DFT results

Sr2BiSbO2Te3 (space group Cm) / r2SCAN / mean atomic volume: 28.2 Å³/atom
Ni$_5$ZrB$_2$ (space group Immm, no. 71) / vdW-DF3-opt2 / density of electronic states g(E) within roughly 0.2 eV on either side of the Fermi level: 0.429 states/eV per atom
ZrHfSe$_2$Te$_2$ (space group Pm, no. 6), ultrathin sheet, thickness 1 layer / LDA (remark: doubtful) / electron work function: 5.13 eV
Mg6PtAg2 (space group P-3m1) / mBEEF / calculated band gap E$_g$: 0.00 eV
CdZnGeO4 (space group Cm) / r2SCAN / ΔH$_f$: -1.55 eV/atom
SnTi$_2$ (space group P6$_3$/mmc, no. 194), Sb atom occupying a Sn lattice site (Sb$_{\mathrm{Sn}}$), 25% Sb doping / r2SCAN / density of electronic states g(E) within roughly 0.4 eV on either side of the Fermi level: 0.908 states/eV per atom
TiEuO$_3$Cl, thin (100)-oriented layer, approx. thickness 9 Å, Se instead of the outermost O / HSE06 / net magnetization: 1.00 Bohr magnetons per atom
Zn$_5$Cd$_3$S$_5$Se$_3$ (space group Cm, no. 8), As atom occupying a Se lattice site (As$_{\mathrm{Se}}$) (next to 2 Cd and 2 Zn), 1 in every 6 substituted / PET-OMat-S (machine-learned potential) / substitution energy: 1.69 eV
SrHN (space group Cmcm, no. 63) / r2SCAN / hole effective mass m$_h$* harmonically averaged over directions: 0.609 mₑ
Ga5PAs4 (space group I-4m2), (100) surface, 6.0 Å film / r²SCAN+D3(BJ) / E$_{vac}$ − E$_{CBM}$: 4.79 eV
B11 AuTi, Na atom occupying a Ti lattice site (Na$_{\mathrm{Ti}}$), 1 in every 16 substituted / GAM (remark: doubtful: it includes the strain energy of another functional's geometry) / substitution energy: 2.71 eV
Ag2MoBr6 (space group R-3), sheet, 1 layer / r²SCAN+rVV10 / ΔH$_f$: -0.70 eV/atom